Computed values

amorphous SiO$_2$ surface bearing 4.1 OH per square nanometer, etch step (*O)3SiF + FNO(g) → (*O)2SiF2 + *ONO (FNO breaking the Si-O back bond), fourfold-coordinated Si, initially 1.58 Å from F and 1.60/1.61/1.63 Å from its O neighbors, 1.60 Å bond dissociates, 1.45 nm² simulation cell
functional: transition-state theory on RPBE//r2SCAN+rVV10
remark: r2SCAN+rVV10 missed its lab check on barriers; a lower path may exist; one patch of a glass that a learned potential made; one site of one small amorphous model; the reference surface relaxed to a lower form; the surface is metastable, as it has a lower form
log base 10 of the number of barrier crossings per second per open site from the gas at 25 °C and 1 Torr: -10.7
log base 10 of the number of barrier crossings per second per open site from the gas at 250 °C and 1 Torr: -5.5
log base 10 of the number of barrier crossings per second per open site from the gas at 600 °C and 1 Torr: -2.6

Cl-covered Si(111), reaction P(SiH3)3(g) + Cl* → P(SiH3)2* + SiH3Cl(g) (exchange with a surface group; the two bonds swap partners) at a surface Si atom, 1.15 nm² cell
functional: transition-state theory on HSE06-D3(BJ)//r2SCAN+rVV10 with a ωB97M-V cluster correction
remark: not checked against measurements
decadic logarithm of the rate of passage over the barrier (s⁻¹ per empty site) starting from gas at 1 Torr and 400 °C: -22.7
decadic logarithm of the rate of passage over the barrier (s⁻¹ per empty site) starting from gas at 1 Torr and 600 °C: -18.0
decadic logarithm of the rate of passage over the barrier (s⁻¹ per empty site) starting from gas at 1 Torr and 800 °C: -14.9
decadic logarithm of the rate of passage over the barrier (s⁻¹ per empty site) starting from gas at 1 Torr and 1000 °C: -12.8
log10(k/s⁻¹) from the adsorbed state at 400 °C: -14.7
log10(k/s⁻¹) from the adsorbed state at 600 °C: -9.5